Simulation summary

RPBE//rev-vdW-DF2 run on Rh(100) with adsorbed CH3C(O)2CHCO (remark: the same calculation in rev-vdW-DF2 missed its lab check) finished: formation energy (gas-phase references: CH4, H2O, H2) = 6.60 eV
PW6B95-D3(BJ)//ωB97X-D3(BJ) run on product complex of the gas-phase ligand exchange Cu(iPr-amd) + AlI3 → CuI + Al(iPr-amd)I2, singlet; iPr-amd: N,N'-diisopropylacetamidinate (remark: not checked against measurements) finished: enthalpy relative to the separated reactants at 298 K = -358.1 kJ/mol